1. Ga2Al2AsSb3 in P3m1, -1% biaxial strain in the (11-20) plane: HSE06 energy relative to the unstrained cell 2.173 meV/atom, mean in-plane stress, positive in tension -1.268 GPa
2. Cu4TiAgPt4 in Pmmm, orthorhombic, -4.5% biaxial strain in (100), no Poisson relaxation: EAM (force field) (remark: doubtful: it relaxed to a cell whose proportions differ from the given one's by over 8%) energy relative to the unstrained cell 71.03 meV/atom, mean in-plane stress, positive in tension -20.36 GPa
3. B3 MgTe, +2% [001] uniaxial strain: PBEsol energy relative to the unstrained cell 0.841 meV/atom, uniaxial stress, positive in tension 0.424 GPa
4. K4CsH5 in C2/m, monoclinic, -0.5% equibiaxial strain in (001): PBEsol energy relative to the unstrained cell 0.112 meV/atom, mean in-plane stress, positive in tension -0.151 GPa
5. VAg3Te4 in P-43m, cubic, +2% equibiaxial strain in (110): PET-OMat-S (machine-learned potential) energy relative to the unstrained cell 2.961 meV/atom, mean in-plane stress, positive in tension 0.574 GPa
6. Na2Pd3O4 in Immm, +1% uniaxial strain along [001]: r²SCAN energy relative to the unstrained cell 0.402 meV/atom, uniaxial stress, positive in tension 1.061 GPa
7. Y3As2Bi in P-3m1, trigonal, +1.6% equibiaxial strain in (0001): PET-OMat-S (machine-learned potential) energy relative to the unstrained cell 4.274 meV/atom, mean in-plane stress, positive in tension 1.561 GPa
8. Ga4NP2As in Cm, monoclinic, +1.2% equibiaxial strain in (001): r²SCAN energy relative to the unstrained cell 2.935 meV/atom, mean in-plane stress, positive in tension 2.121 GPa
9. Ti2HgZnO6 in R3, rhombohedral, +2.4% [0001] uniaxial strain: PBEsol energy relative to the unstrained cell 3.094 meV/atom, uniaxial stress, positive in tension 3.711 GPa
10. Sr2OIBr in Ima2, +1.5% biaxial strain in the (100) plane: rev-vdW-DF2 energy relative to the unstrained cell 2.066 meV/atom, mean in-plane stress, positive in tension 0.747 GPa
11. gurimite (V2Ba3O8), ε = +1.5% along [1-100], all other strain components zero: r²SCAN+D3(BJ)-ATM+SOC energy relative to the unstrained cell 1.241 meV/atom, uniaxial stress, positive in tension 1.654 GPa
12. NbAs2 in C2/m, +1.5% biaxial strain in the (001) plane: r²SCANh+SOC energy relative to the unstrained cell 7.573 meV/atom, mean in-plane stress, positive in tension 4.580 GPa
13. SnCu2S3 in Cc, monoclinic, -0.5% [001] uniaxial strain: r²SCAN energy relative to the unstrained cell 0.128 meV/atom, uniaxial stress, positive in tension -0.406 GPa
14. CsZn4BiAs2 in P4/mmm, +1% uniaxial strain along [001]: HISS energy relative to the unstrained cell 0.343 meV/atom, uniaxial stress, positive in tension 0.434 GPa
15. Al4MgSr in P6/mmm, hexagonal, +1% [11-20] uniaxial strain: SCAN (remark: doubtful: the k-mesh, or the interpolation on it, may be too coarse) energy relative to the unstrained cell -0.173 meV/atom, uniaxial stress, positive in tension 0.169 GPa
16. Al2TeSe4 in I4/m, +2% biaxial strain in the (001) plane, other dimensions held: LDA energy relative to the unstrained cell 2.772 meV/atom, mean in-plane stress, positive in tension 0.975 GPa
17. RhAg2CsF6 in R-3, rhombohedral, -0.8% [11-20] uniaxial strain: r²SCAN+rVV10+SOC energy relative to the unstrained cell 0.081 meV/atom, uniaxial stress, positive in tension -0.202 GPa
18. In4As2NP in Cm, monoclinic, +2% [001] uniaxial strain: MACE-MPA-0 (machine-learned potential) energy relative to the unstrained cell 2.135 meV/atom, uniaxial stress, positive in tension 1.402 GPa
19. RbNaS in P4/nmm, +1% uniaxial strain along [001]: PET-MAD-S 1.6 (machine-learned potential) energy relative to the unstrained cell 0.202 meV/atom, uniaxial stress, positive in tension 0.234 GPa
20. Ca2SrBaO2Te2 in P3m1, trigonal, +3.6% equibiaxial strain in (0001): r²SCAN+D4 energy relative to the unstrained cell 11.79 meV/atom, mean in-plane stress, positive in tension 1.686 GPa
21. Hg2Cd2SeS2Te in Pm, monoclinic, +2% [010] uniaxial strain: SevenNet-l3i5 (machine-learned potential) energy relative to the unstrained cell 1.261 meV/atom, uniaxial stress, positive in tension 0.679 GPa
22. Ni2In3 in P-3m1, -1% biaxial strain in the (11-20) plane: PET-OMAD-S (machine-learned potential) energy relative to the unstrained cell 2.024 meV/atom, mean in-plane stress, positive in tension -1.919 GPa
23. KHBr2 in R-3m, -1.2% uniaxial strain along [1-100]: r²SCAN energy relative to the unstrained cell 0.059 meV/atom, uniaxial stress, positive in tension -0.050 GPa
24. Zn3Hg2Se4Te in R3m, rhombohedral, +1% equibiaxial strain in (0001): PBEsol energy relative to the unstrained cell 1.529 meV/atom, mean in-plane stress, positive in tension 0.934 GPa
25. GaBNP in P3m1, -1.5% biaxial strain in the (10-10) plane: rev-vdW-DF2 energy relative to the unstrained cell 7.290 meV/atom, mean in-plane stress, positive in tension -6.504 GPa
26. Hg3CdO4 in Pm, monoclinic, -1% equibiaxial strain in (010): BEEF-vdW energy relative to the unstrained cell 1.348 meV/atom, mean in-plane stress, positive in tension -1.192 GPa
27. B2PAs in P-4m2, tetragonal, -1.2% [100] uniaxial strain: PBEsol energy relative to the unstrained cell 1.989 meV/atom, uniaxial stress, positive in tension -4.275 GPa
28. Al4PAs3 in P-4m2, tetragonal, +1% equibiaxial strain in (001): r²SCAN energy relative to the unstrained cell 1.694 meV/atom, mean in-plane stress, positive in tension 1.213 GPa
29. alpha-Bi2SeO5, +4.5% equibiaxial strain in (001): r²SCAN+rVV10 energy relative to the unstrained cell 14.49 meV/atom, mean in-plane stress, positive in tension 2.799 GPa
30. AlZnScO4 in R3m, rhombohedral, +2.4% [0001] uniaxial strain: PBEsol energy relative to the unstrained cell 4.088 meV/atom, uniaxial stress, positive in tension 5.375 GPa
31. Bi2GeO5 in Cmc2_1, orthorhombic, +0.75% equibiaxial strain in (100): PET-OMAD-S (machine-learned potential) energy relative to the unstrained cell 0.517 meV/atom, mean in-plane stress, positive in tension 0.758 GPa
32. 8H-ZnS in P63mc, -3.6% biaxial strain in the (10-10) plane: Stillinger-Weber (force field) energy relative to the unstrained cell 21.96 meV/atom, mean in-plane stress, positive in tension -5.840 GPa